crystal & symmetry & theory & result \\
\hline
V4MoRu & P4/mmm & r²SCAN & imaginary part of the interband dielectric function at 3 eV 27; imaginary part of the interband dielectric function at 5 eV 12 \\
Y$_2$RhPt & Pmc2$_1$ & r²SCAN & imaginary part of the interband dielectric function at 0.5 eV 61; imaginary part of the interband dielectric function at 0.75 eV 33; imaginary part of the interband dielectric function at 1 eV 34; imaginary part of the interband dielectric function at 1.25 eV 31; imaginary part of the interband dielectric function at 1.5 eV 26; imaginary part of the interband dielectric function at 2 eV 19 \\
Au$_2$Sn & Pnma & r²SCAN & imaginary part of the interband dielectric function at 0.5 eV 113; imaginary part of the interband dielectric function at 0.75 eV 71; imaginary part of the interband dielectric function at 1 eV 57; imaginary part of the interband dielectric function at 1.25 eV 49; imaginary part of the interband dielectric function at 1.5 eV 38; imaginary part of the interband dielectric function at 2 eV 23 \\
Zn$_2$In$_2$Ga$_3$ & C2/m & r²SCAN & imaginary part of the interband dielectric function at 3 eV 6.5; imaginary part of the interband dielectric function at 5 eV 1.3 \\
iron monoaluminide & P4/mmm & r²SCAN & imaginary part of the interband dielectric function at 0.5 eV 37; imaginary part of the interband dielectric function at 0.75 eV 25; imaginary part of the interband dielectric function at 1 eV 25; imaginary part of the interband dielectric function at 1.25 eV 28; imaginary part of the interband dielectric function at 1.5 eV 18; imaginary part of the interband dielectric function at 2 eV 14 \\
LaIr2Sn2 & I4/mmm & r²SCAN & imaginary part of the interband dielectric function at 0.5 eV 51; imaginary part of the interband dielectric function at 0.75 eV 31; imaginary part of the interband dielectric function at 1 eV 22; imaginary part of the interband dielectric function at 1.25 eV 14; imaginary part of the interband dielectric function at 1.5 eV 11; imaginary part of the interband dielectric function at 2 eV 14 \\
ZrPd7Ge2 & I4/mmm & r²SCAN & imaginary part of the interband dielectric function at 3 eV 14; imaginary part of the interband dielectric function at 5 eV 7.8 \\
Mg8Rh & I4/mmm & r²SCAN & imaginary part of the interband dielectric function at 0.5 eV 75; imaginary part of the interband dielectric function at 0.75 eV 57; imaginary part of the interband dielectric function at 1 eV 40; imaginary part of the interband dielectric function at 1.25 eV 34; imaginary part of the interband dielectric function at 1.5 eV 37; imaginary part of the interband dielectric function at 2 eV 25 \\